Task: estimate the r2SCAN+rVV10 result for NpZnKSe₃ (Cmcm, #63).
Answer: μ_0M_s 0.28 T

Q: What does r2SCAN give for Hf2Co2Pt2ZnAl (P-4m2)?
A: The logarithmic volume derivative of the magnetic moment is 0.70 and the bulk modulus is 178 GPa.

Task: estimate the r2SCAN result for MnCaLi₃N₃ (R3̄, #148).
Answer: maximum integrated spin magnetization within an atomic sphere 1.62 μB

Task: estimate the r2SCAN+rVV10 result for SnHoRbI₆ (P312, #149).
Answer: me* (DOS) 3.3 m0, effective conduction band density of states (300 K) 1.5e+20 cm^-3, CB1–CB2 separation 0.12 eV, hole effective mass 4.4 m0, hole density-of-states effective mass 5.4 m0 and effective density of states in the valence band at 300 K 3.1e+20 cm^-3

Q: What does r2SCAN give for Mg₂Sr₃ (P4/mmm, #123)?
A: The NN Sr–Mg separation is 3.63 Å and the shortest Sr–Sr distance is 4.16 Å.

Task: estimate the r2SCAN+rVV10 result for TcPdBr₆ (C2/m, #12).
Answer: electron effective mass m* 1.20 m0

Q: What does r2SCAN give for La2Ni3AuSb4 (P-4m2)?
A: The calculated bandgap energy is 0.00 eV.

Q: What does r2SCAN give for Ni₄SrC₂ (Cmmm, #65)?
A: The mean atoms-in-molecules (AIM) basin volume for Sr is 17.6 Å3, the mean atoms-in-molecules (AIM) basin volume for Ni is 10.8 Å3 and the mean atoms-in-molecules (AIM) basin volume for C is 12.4 Å3.

Task: estimate the r2SCAN result for Y2NbMnSi2 (P-4m2).
Answer: bulk resistivity times mean free path along the axis where the product is largest 30.7 ×10⁻¹⁶ Ω m² and spin polarization P of the electric current 22 %

Q: What does HSE06 give for Mn₂K₃I₂Cl₅ (I4/mmm, #139)?
A: The max abs(m) in Mn atomic spheres is 4.46 μB.

Task: estimate the r2SCAN result for VGd₄O₄Se₄ (C2/m, #12).
Answer: magnetic moment 0.08 Bohr magnetons per atom

Q: What does r2SCAN give for Nb₂Y₂Ge₂C (I4/mmm, #139)?
A: The mean atoms-in-molecules (AIM) basin volume for Y is 17.0 Å3, the mean atoms-in-molecules (AIM) basin volume for Nb is 15.0 Å3, the mean atoms-in-molecules (AIM) basin volume for Ge is 30.1 Å3 and the mean atoms-in-molecules (AIM) basin volume for C is 12.1 Å3.

Task: estimate the r2SCAN result for Ir₆Hf₅Mg (Immm, #71).
Answer: number of 5d electrons per hafnium atom in filled states 3.0, normalized first moment of the occupied Hf 5d projected density of states about EF -3.78 eV, number of 5d electrons per iridium atom in filled states 8.0 and normalized first moment of the occupied Ir 5d projected density of states about EF -3.63 eV

Task: estimate the r2SCAN result for SrPt2Zn2 (I4/mmm).
Answer: L* (CIELAB colour) 83, a* -2, CIELAB b* 3 and C*ab 3

Task: estimate the r2SCAN+rVV10 result for RhSbSe₄ (C2/m, #12).
Answer: elastic constant C44 54.3 GPa, elastic constant C55 17.6 GPa, elastic constant C66 11.2 GPa, elastic constant C15 -2.2 GPa, elastic constant C25 -2.5 GPa and elastic constant C35 -19.5 GPa

Q: What does r2SCAN+rVV10 give for YLaSr₂S₄ (P2/m, #10)?
A: The NN Y–S separation is 2.82 Å, the NN La–S separation is 2.91 Å and the NN Sr–S separation is 2.92 Å.